First-principles data

| formula | symmetry | system | functional | remark | defect formation energy [eV] |
|---|---|---|---|---|---|
| InBaTeO6 | P312 | neutral interstitial barium, 27-atom cell, from the pure elements | GGA-PBEsol | - | -6.83 |
| HfSnPtS6 | P3m1 | neutral Hf-on-Sn antisite, 36-atom cell, from the pure elements | mBEEF | doubtful: it includes the strain energy of another functional's geometry | -3.32 |
| Mg-Pt-Au compound Mg3Pt2Au | P4/mmm | neutral magnesium on the gold site, 54-atom cell, from the pure elements | vdW-DF-cx | doubtful: it includes the strain energy of another functional's geometry | 0.98 |
| U-Ru-Ga compound URuGa5 | P4/mmm | neutral uranium on the ruthenium site, 28-atom cell, from the pure elements | PET-OMat-S (machine-learned potential) | - | 3.76 |
| tungsten carbide W4C3 | I4/mmm | neutral tungsten vacancy (4-fold site), 35-atom cell, C-rich | PET-MAD-S 1.6 (machine-learned potential) | - | 0.78 |
| Nb-Co-Au compound NbCo4Au | F-43m | neutral gold on the niobium site, 24-atom cell, from the pure elements | GGA-PBEsol | - | 2.54 |
| ScGaAlN3 | Cmc21 | neutral Sc vacancy, 24-atom cell, from the pure elements | TPSS | doubtful: it includes the strain energy of another functional's geometry | 8.66 |
| Hg5O4Br2 | Ibam | neutral bromine on the mercury site (site 3 of 3), 44-atom cell, from the pure elements | BLYP+D3(BJ) | doubtful: it includes the strain energy of another functional's geometry | 1.31 |
| SbGaTe3 | P-1 | neutral gallium on the tellurium site (site 3 of 3), 30-atom cell, from the pure elements | PET-OMAD-S (machine-learned potential) | doubtful: it includes the strain energy of another functional's geometry | 0.71 |
| hexacyanocobaltic acid | P-31m | neutral interstitial nitrogen, 32-atom cell, from the pure elements | r²SCAN+rVV10 | - | 5.10 |
| SnGe2SiO8 | P2/m | neutral germanium vacancy, 48-atom cell, from the pure elements | GGA-PBEsol | - | 11.64 |
| La-Hg-Tl compound LaHg2Tl | Fm-3m | neutral thallium vacancy, 32-atom cell, from the pure elements | GGA-PBEsol | - | 0.96 |